First-principles data

hexagonal Zn$_4$ZrLa [P6/mmm, no. 191]
functional: DFT (r2SCAN)
absorption of a small sphere in water (400 to 700 nm): 18 μm²/μm³
absorption of a small sphere in water (700 to 1350 nm): 6.8 μm²/μm³

cubic InZr$_3$B [Pm$\bar{3}$m, no. 221]
functional: DFT (r2SCAN)
absorption of a small sphere in water (400 to 700 nm): 8.4 μm²/μm³
absorption of a small sphere in water (700 to 1350 nm): 2.6 μm²/μm³